Simulation summary

| formula | space group | system | theory | result |
|---|---|---|---|---|
| tetragonal CrRh4 | I4/m | uniaxially strained by +1% along [100] | MGGAC | net moment 0.34 μB per atom |
| Na5CuSb2 | R-3m | - | r²SCAN | lowest optical phonon at the zone centre (negative if imaginary) 39.34 cm⁻¹; mean lattice thermal conductivity at 300 K 0.684 W/(m K); lattice thermal conductivity across the c axis at 300 K 0.631 W/(m K); mean lattice thermal conductivity at 300 K with a single isotope of each element 0.684 W/(m K) |